Calculated properties

According to DFT (PBEsol), a Rh monomer at a close-packed step on Ag(100) (remark: the same calculation in r2SCAN+rVV10 missed its lab check on barriers; the adatom is metastable, as it's lower once it enters or rearranges the surface) has a hopping barrier on the upper terrace of 1.090 eV, a hopping barrier along the step's foot of 0.609 eV, a barrier for descending the step by a hop, from its upper edge of 1.520 eV, a Ehrlich-Schwoebel barrier by a hop (descent saddle less terrace saddle) of 0.436 eV, a barrier for descending the step by exchange, from its upper edge of 0.389 eV and a Ehrlich-Schwoebel barrier by exchange (descent saddle less terrace saddle) of -0.695 eV. According to r2SCAN+rVV10, a single zirconium adatom at the B-type step edge, with its triangular microfacet, on copper (111) (remark: this method missed its lab check on barriers; the adatom is metastable, as it's lower once it enters or rearranges the surface) has a hopping barrier on the upper terrace of 0.032 eV, a hopping barrier along the step's foot of 0.208 eV, a barrier for descending the step by a hop, from its upper edge of 0.994 eV, a Ehrlich-Schwoebel barrier by a hop (descent saddle less terrace saddle) of 0.962 eV, a barrier for descending the step by exchange, from its upper edge of 0.082 eV and a Ehrlich-Schwoebel barrier by exchange (descent saddle less terrace saddle) of 0.050 eV. According to r2SCAN+rVV10, a Ru monomer at a close-packed step on Au(100) (remark: this method missed its lab check on barriers; the adatom is metastable, as it's lower once it enters or rearranges the surface) has a hopping barrier on the upper terrace of 1.022 eV, a hopping barrier along the step's foot of 0.565 eV, a barrier for descending the step by a hop, from its upper edge of 1.318 eV and a Ehrlich-Schwoebel barrier by a hop (descent saddle less terrace saddle) of 0.291 eV.